DFT results

Q: What does r2SCAN give for CuAg$_5$Ga$_4$ (C2/m, No. 12)?
A: The product of resistivity and electron mean free path along the least favourable axis is 21.2 ×10⁻¹⁶ Ω m².

Task: estimate the r2SCAN result for Co$_4$PdSe$_8$ (F$\bar{4}$3m, No. 216).
Answer: ω$_p$ 2.25 eV, r.m.s. Fermi speed 3.07 ×10⁵ m/s and product of electrical resistivity ρ and carrier mean free path λ 35.0 ×10⁻¹⁶ Ω m²

Task: estimate the r2SCAN result for tetragonal B2CaIrRu (I-4m2, No. 119).
Answer: volume-normalised absorption cross-section of a small spherical particle in water over 400–700 nm 13 μm²/μm³ and volume-normalised absorption cross-section of a small spherical particle in water over 700–1350 nm 6.7 μm²/μm³

Task: estimate the r²SCAN+rVV10 shifted to the HSE06 gap result for RbTlPu$_2$Cl$_8$ (P2/m, No. 10).
Answer: threshold energy for direct absorption of 1 per micrometer 5.33 eV, theoretical blueshift of the absorption onset from the bandgap 1.74 eV, threshold energy for direct absorption of 10 per micrometer 6.03 eV, α$_{dir}$(589 nm) 0.00 per μm and photovoltaic efficiency limit of a 0.5 μm film from direct optical transitions 0.1 %

Q: What does r²SCAN+rVV10 give for C$_8$H$_5$NiS$_5$ (P2$_1$, No. 4)?
A: The average Bader charge of Ni is 0.68 e, the average Bader charge of C is -0.25 e, the average Bader charge of H is 0.11 e and the average Bader charge of S is 0.16 e.

Task: estimate the r²SCAN+U result for TlCoPuCl$_6$ (Cc, No. 9).
Answer: ΔE$_f$ -1.68 eV per atom

Q: What does r2SCAN give for AgZn$_2$GaSe$_4$ (Pm, No. 6)?
A: The N_4d(E$_F$) of Ag in states/(eV·Ag atom) is 0.006, the N_3d(E$_F$) of Zn in states/(eV·Zn atom) is 0.00, the N_4s(E$_F$) of Ga in states/(eV·Ga atom) is 0.00, the N_4p(E$_F$) of Ga in states/(eV·Ga atom) is 0.00 and the N_4p(E$_F$) of Se in states/(eV·Se atom) is 0.006.

Task: estimate the r2SCAN result for Ta$_3$IrN (Cmcm, No. 63).
Answer: Bader volume averaged over Ta sites 13.6 Å³, Bader volume averaged over Ir sites 22.0 Å³ and Bader volume averaged over N sites 9.8 Å³

Task: estimate the r2SCAN result for ScPt2Zn (I4/mmm).
Answer: elastic stiffness constant C$_{11}$ 232 GPa, elastic stiffness constant C$_{12}$ 151 GPa, elastic stiffness constant C$_{13}$ 138 GPa, elastic stiffness constant C$_{33}$ 250 GPa, elastic stiffness constant C$_{44}$ 85.1 GPa and elastic stiffness constant C$_{66}$ 117 GPa

Task: estimate the r2SCAN result for UCuSn (P63/mmc).
Answer: elastic stiffness constant C$_{11}$ 157 GPa, elastic stiffness constant C$_{12}$ 57.8 GPa, elastic stiffness constant C$_{13}$ 52.4 GPa, elastic stiffness constant C$_{33}$ 85.4 GPa and elastic stiffness constant C$_{44}$ 48.6 GPa

Task: estimate the r2SCAN result for NiAl (P2$_1$3, No. 198).
Answer: ε″ (interband, 0.5 eV) 24, ε″ (interband, 0.75 eV) 58, ε″ (interband, 1 eV) 39, ε″ (interband, 1.25 eV) 32, ε″ (interband, 1.5 eV) 25 and ε″ (interband, 2 eV) 13

Task: estimate the r2SCAN result for SrMgCuSn$_2$ (I$\bar{4}$m2, No. 119).
Answer: reflectivity at 450 nm 47 %, reflectivity at 550 nm 50 %, reflectivity at 633 nm 45 % and reflectivity at 650 nm 44 %

Q: What does r²SCAN+rVV10 give for Ca$_2$TeSe (R$\bar{3}$m, No. 166)?
A: The B$_0$ is 47 GPa.

Task: estimate the r²SCAN+rVV10 result for NaPmSe$_2$ (R$\bar{3}$m, No. 166).
Answer: ΔE$_f$ -1.97 eV per atom

Q: What does r2SCAN give for Ba$_2$Pd$_6$BiAs (R$\bar{3}$m, No. 166)?
A: The product of resistivity and electron mean free path along the least favourable axis is 34.4 ×10⁻¹⁶ Ω m².

Q: What does r2SCAN give for SrIrGe3 (I4mm)?
A: The energy width ΔE of the hyperbolic window is 0.00 eV and the interband ε$_2$ averaged over 800–2500 nm is 39.

Task: estimate the r2SCAN result for Sc$_3$Ru$_2$Zn (P$\bar{3}$m1, No. 164).
Answer: B$_0$ 127 GPa

Q: What does r²SCAN shifted to the HSE06 gap give for double perovskite La$_2$MgPtO$_6$?
A: The n(589 nm) at 58° from c is 2.22, the b-axis refractive index at 589 nm is 2.23 and the 589 nm refractive index along an indicatrix axis inclined at 23° to a is 2.24.

Q: What does r²SCAN shifted to the HSE06 gap give for Li2HgZnCl6 (R3)?
A: The refractive index in the long-wavelength limit is 1.91, the ε$_∞$ is 3.65, the real refractive index (589 nm) is 1.97, the optical birefringence (λ → ∞) is 0.026, the optical birefringence at 589 nm is 0.026 and the Abbe value is 22.

Task: estimate the r²SCAN+rVV10 result for Na$_2$PaNpTe$_4$ (P2/m, No. 10).
Answer: N_6d(E$_F$) of Pa in states/(eV·Pa atom) 0.39, N_5f(E$_F$) of Pa in states/(eV·Pa atom) 1.09, N_6d(E$_F$) of Np in states/(eV·Np atom) 0.39, N_5f(E$_F$) of Np in states/(eV·Np atom) 0.16, N_5s(E$_F$) of Te in states/(eV·Te atom) 0.003 and N_5p(E$_F$) of Te in states/(eV·Te atom) 0.040

Q: What does r²SCAN+rVV10 give for C$_6$H$_{18}$I$_4$N$_2$Pb (P2$_1$/c, No. 14)?
A: The hydrostatic pressure coefficient of the energy gap is -56.2 meV/GPa, the theoretical volumetric deformation potential of the energy gap is 0.80 eV, the theoretical direct band gap deformation potential ∂E$_g$,dir/∂ln V is 0.80 eV and the incompressibility K is 14.3 GPa.

Q: What does r2SCAN give for GaO (Immm, No. 71)?
A: The E(VB) − E(VB−1) is 2.00 eV.

Task: estimate the r2SCAN result for SrMgAu$_2$ (Pnma, No. 62).
Answer: ħω_p (intraband, unscreened) 3.65 eV, minimum unscreened plasma energy over polarizations 3.14 eV, energy of the lowest-lying plasmon 8.29 eV, localized surface plasmon resonance quality factor −ε$_1$/ε$_2$ at 633 nm 0.91, percentage of solar radiation absorbed by an opaque slab 33 % and T$_{lum}$ (film thickness 10 nm) 40 %

Q: What does r²SCAN+rVV10 shifted to the HSE06 gap give for Pd$_2$SBr$_2$ (I4$_1$/amd, No. 141)?
A: The refractive index in the long-wavelength limit is 2.46, the ε$_∞$ is 6.07, the real refractive index (589 nm) is 2.91, the optical birefringence (λ → ∞) is 0.349, the optical birefringence at 589 nm is 0.685 and the threshold energy for direct absorption of 1 per micrometer is 2.35 eV.